Calculated properties

PBEsol+DMFT gives CuSr$_2$O$_2$F$_2$ (I4/mmm) a largest lasting moment of a d shell in the paramagnet of 0.222 μB, a largest instantaneous moment of a d shell of 0.772 μB and a mass enhancement of the quasiparticles of 1.899.
optB88-vdW predicts that PtTe$_5$ (Cmmm) (at 1.5 GPa) (remark: without LO-TO splitting) has a top optical phonon of 158 cm⁻¹.
r²SCAN gives Cr$_2$WO$_8$ (P$\bar{3}$m1) (on the lattice of WMo2O8) a density of states within about 0.4 eV of the Fermi level of 0.334 states/eV per atom.
OFR2 gives Ti2NbPd (Fm-3m) a volume of 16 Å³ per atom.
PET-OMat-S (machine-learned potential) gives AlGa$_4$CuTe$_8$ (P$\bar{4}$2m) (remark: without LO-TO splitting) a top optical phonon of 302 cm⁻¹.
PBEsol+DMFT predicts that ordered Ta$_{0.5}$Nb$_{0.5}$C (P$\bar{6}$m2) has a largest lasting moment of a d shell in the paramagnet of 0.057 μB, a largest instantaneous moment of a d shell of 1.660 μB and a mass enhancement of the quasiparticles of 1.033.
LDA gives PbGeSi$_2$O$_8$ (Immm) a volume of 9 Å³ per atom.
RS-DDH gives ZnMgHgS$_3$ (Cm) a computed band gap of 2.2 eV.
MACE-MPA-0 (machine-learned potential) gives Bi$_2$MgSrNa$_2$ (P$\bar{4}$m2) a bulk modulus of 20 GPa.
r²SCAN+rVV10 predicts that Mo3ZrSe8 (P-3m1) (on the lattice of Hf3ZrSe8) has a mean distance to the nearest neighbour of 2.630 Å and a mean distance from the Mo site to its 6 nearest neighbours of 2.610 Å.
PBEsol0 gives HfHgCuNaSSe$_3$ (P1) a computed smallest direct gap of 2.495 eV.
SOGGA11 gives AuNaK$_2$O (P4/mmm) (remark: doubtful) a mean electronic relative permittivity of 5.369 and a long-wavelength refractive index (mean over directions) of 2.317.
LMBJ predicts that AlSb$_3$S$_2$Se$_4$ (Cm) (remark: doubtful) has a hole mass (harmonic mean over directions) of 0.853 m_e.
PET-MAD-S 1.6 (machine-learned potential) predicts that GaAlCuS$_3$Br (Cm) (+3% shear strain between [001] and [010]) has an energy relative to the unstrained cell of 1.565 meV/atom and a shear stress of 0.786 GPa.
MACE-MPA-0+D3(BJ) (machine-learned potential) predicts that Ga$_6$Se$_5$S (P3m1) (at 6 GPa) has a lowest optical phonon at the zone centre (negative if imaginary) of 19.18 cm⁻¹.
r²SCAN gives Ba2CuSi (R3m) a density of states within about 0.2 eV of the Fermi level of 0.613 states/eV per atom, a mean Fermi velocity of 3.192 10⁵ m/s, a Drude plasma energy (mean over directions) of 2.277 eV, a Drude plasma energy (in the basal plane) of 2.572 eV, a Drude plasma energy (along c) of 1.523 eV and a resistivity times mean free path, ρλ (along c) of 78.51 10⁻¹⁶ Ω m².
r²SCAN+D4 predicts that Sb2O2Se (P21/m) has an energy of formation of -0.9 eV per atom.
r²SCAN gives PtIr$_5$ (Cmmm) (-1% biaxial strain in the (001) plane) a longest distance from Ir to its first shell of neighbours of 2.760 Å and a strain normal to the (001) plane of 0.845 %.
MACE-MPA-0+D3(BJ) (machine-learned potential) predicts that Li2H6PtO6 (P-3) (-2.25% biaxial strain in the (0001) plane) has an energy relative to the unstrained cell of 2.823 meV/atom and a mean in-plane stress, positive in tension of -2.849 GPa.
r²SCAN+rVV10 predicts that AlNiAuTi (F$\bar{4}$3m) has an energy of formation of -0.5 eV per atom.
optB88-vdW gives Al$_3$In$_3$As$_5$Sb (Cm) a mean electron mass of 0.04 electron masses.
PBEsol gives RuLaC$_2$ (Amm2) (on the lattice of LaCoC2) a mean distance to the nearest neighbour of 1.840 Å and a mean distance from the Ru site to its 4 nearest neighbours of 1.974 Å.
LDA predicts that AlGa$_2$N$_2$Sb (Cm) has a volume of 15 Å³ per atom.
r²SCAN predicts that Cd2Zn2Se3Te (Cm) has an energy of formation of -0.7 eV per atom.